First-principles data

monoclinic zirconia in P2₁/c, silicon–silicon complex (Si_Zr–Si_Zr), charge state 0, C1 symmetry
functional: RPBE at r2SCAN's lattice
mean distance from Si to 4 O neighbours (for the defect's Si with the shorter distance to its nearest O, 72-site cell, one k-point): 1.668 Å
mean distance from Si to 3 O neighbours (for the defect's Si with the longer distance to its nearest O, 72-site cell, one k-point): 1.798 Å

non-crystalline In–Ga–Zn oxide with [In]:[Ga]:[Zn] = 2:1:2, In atom (with a share of the trapped electrons; neighbours O at 2.16, 2.19 and 2.21 Å; nearest metal Zn at 2.59 Å; 1.94 Å from the defect) at an O vacancy with one H 3.5 Å away (charge -1; as H on metal; the missing O was bonded to 1 In, 1 Ga and 1 Zn; the metals nearest to the vacant site are Zn at 1.7 Å, In at 1.9 Å, In at 2.4 Å, Zn at 3.3 Å and In at 3.4 Å)
functional: r²SCAN
remark: such values missed their lab check, which had only other elements; a learned potential made the glass; it may ionize in a larger cell; metals trap two of the electrons, and in HSE06 such forms are almost never as stable as charge +1
quadrupole coupling C_Q of ¹¹⁵In: -247 MHz
field-gradient asymmetry η: 0.21

cubic diamond (carbon), palladium substitutional (Pd_C), M_tot = 3 μ_B at q = -1, M_tot = 2 μ_B at q = -2
functional: r²SCAN
remark: one charge would lose its carrier to a band; this method missed its lab check
transition level above valence band (-1/-2): 4.60 eV
transition level below conduction band (-1/-2): -0.25 eV

Pca2_1 ZrO₂ with 12.5 cat.% Al clustered on adjacent cation sites and compensating V_O on 3.12% of O sites, fully relaxed Zr₂₈Al₄O₆₂ supercell, single-domain, x_1 along the long axis and x_3 along P, with P referenced to fluorite
functional: HSE06
remark: not checked against measurements
elastic constant C11: 268 GPa
elastic constant C22: 358 GPa
elastic constant C33: 364 GPa
elastic constant C23: 106 GPa
elastic constant C13: 69 GPa
elastic constant C12: 104 GPa

amorphous SiO₂ surface with 4.1 OH groups per nm², band of the bend of OH bonded to Si (mixed with the motion of the slab's own bonds; Si-O stretch of OH bonded to Si; the 2nd highest in wavenumber of 3 such; one mode per cell) at the reacting site before the step O-H* + SiMe3(NEt2) → O-SiMe2(NEt2)* + CH4, simulation cell of 1.5 nm²
functional: r2SCAN+rVV10
remark: such values missed their lab check in r2SCAN+rVV10; one small patch, and a learned potential made the glass; less sure, as it couples to atoms that were held
harmonic wavenumber: 870 cm-1

amorphous indium zinc oxide with an atomic In:Zn ratio of 1:1, H atom (of a hydroxyl; nearest O at 1.002 and 1.71 Å; its O has Zn at 1.90 Å (which has 4 O), Zn at 2.03 Å (4 O), In at 2.35 Å (5 O)) at interstitial H (charge +1; as a hydroxyl; nearest metals Zn at 2.5 Å, Zn at 2.5 Å, In at 2.7 Å, In at 3.0 Å and In at 3.0 Å)
functional: r²SCAN
remark: such values missed their lab check, which had only other elements; a learned potential made the glass
quadrupole coupling C_Q of ²H: 0.187 MHz
field-gradient asymmetry η: 0.01

MoO₂(acac)2 on O-precovered Mo(321) (7.8 O per nm²), 1.67 nm² cell, acac: acetylacetonate
functional: r2SCAN+rVV10//rev-vdW-DF2
remark: the same calculation in rev-vdW-DF2 missed its lab check on clean surfaces
adsorption energy (negative if bound): -4.34 eV

O interstitial near the HfSiO₄–Si(001) interface, 0.5 Å deep on the Si side of interface 2, lower Si(001)/HfSiO₄, 3 Si bonds at q = +2, 2 Si bonds at q = -2
functional: r²SCAN
remark: one site in one model; a metastable level in HSE06; its rebonding leaves an atom further out short of a bond; the same calculation in HSE06 missed its lab check
transition level above valence band of Si (-1/-2): 0.76 eV

the reaction CoCp2(g) + 2 Si2Cl6(g) + H2(g) → CoSi(s) + 3 SiCl4(g) + 2 CpH(g)
functional: optB88-vdW//rev-vdW-DF2
remark: this method missed its lab check, putting depositions too far uphill
electronic reaction energy: -1.50 eV
reaction free energy with each gas at 1 bar (200 °C): -1.99 eV
reaction free energy with each gas at 1 bar (300 °C): -2.10 eV
reaction free energy with each gas at 1 bar (400 °C): -2.21 eV

BCl3 adsorbed on bare IrO2(110), coverage 0.83 per nm², reacted: split into BCl2 (on Ir and O) and Cl (on Ir), 1 B-Cl bond opened
functional: r2SCAN+rVV10
remark: this method missed its lab check; the thin slab distorts; other products may be lower
reactive adsorption energy from the gas (negative if exothermic): -3.98 eV

O-vacancy–H complex near the interface of SiO₂ on the basal polar faces of 4H-SiC, depth 3.1 Å in a-SiO₂ from interface 1, on Si-face 4H-SiC (0001)
functional: HSE06
remark: one site in one model; its rebonding leaves an atom further out short of a bond
net spin moment (charge state -1): 0.00 μB
length of the H atom's shortest bond, to Si (charge state -1): 1.456 Å
intrinsic atomic orbital (IAO) charge of the H atom (charge state -1): -0.16 e

Si0.5Ge0.5(100)-(2×1), with one H on each dimer atom, then modified (added HCl: 4.9 per nm²), recoil ejection of SiHCl2 from the surface, kick along the outward normal to the group SiHCl2 as a whole, which has 1 Si-Ge bond to the surface and whose Si lies 2.42 Å below the highest atom, 1.22 nm² cell at 0 K
functional: r²SCAN
length of its Si-Ge bond to the surface (before the kick): 2.44 Å
Si-H bond length within the group (before the kick): 1.47 Å
mean Si-Cl bond length within the group (before the kick): 2.05 Å
total Bader charge of the group (before the kick): -0.01 e

Ge(100)-(2×1):H (one H on each dimer atom) with 0.8 H per nm² replaced by F, cell area 1.28 nm²
functional: r2SCAN+rVV10
remark: this method missed its lab check on level shifts
shift of the vacuum level from the unmodified surface (against the potential deep in the slab): 0.30 eV

amorphous indium gallium oxide with an atomic In:Ga ratio of 2:1, In atom (bonded to 5 O; 3.70 Å from the defect) at interstitial H (charge -1; as a hydroxyl; nearest metals Ga at 2.5 Å, In at 2.6 Å, In at 2.7 Å, Ga at 2.8 Å and In at 3.5 Å)
functional: r²SCAN
remark: such values missed their lab check, which had only other elements; a learned potential made the glass; it may ionize in a larger cell; metals trap two of the electrons, and in HSE06 such forms are almost never as stable as charge +1
quadrupole coupling C_Q of ¹¹⁵In: -365 MHz
field-gradient asymmetry η: 0.78

monoclinic hafnium oxide, scandium–hydrogen complex (Sc_Hf–Hᵢ), charge +1, spin 1/2, about C1 symmetry, nucleus: O with 3 Hf at 2.02 to 2.21 Å, 2.74 Å from the atom with the most spin
functional: r2SCAN on HSE06 geometries
remark: in a test radical the isotropic part was over 25% off the all-electron value
isotropic ¹⁷O hyperfine coupling a: -12.8 MHz
axial ¹⁷O hyperfine coupling b (A∥ = a + 2b): -12.0 MHz

B–O bond cleavage in B(OH)₂-OSi(OH)₃ (a borosilicate glass cluster model) by H₃PO₄ in aqueous solution, no explicit water beyond the model, etchant concentration 1 mol·L⁻¹, associative mechanism
functional: ωB97M-V/C-PCM//B3LYP-D4
remark: this method missed its lab check
Gibbs energy barrier at 25 °C (largest rise from the reactants or any minimum reached first): 50.2 kJ/mol
log10 of the Eyring rate per bond in s⁻¹ (25 °C, 1 mol/L of etchant): 4.0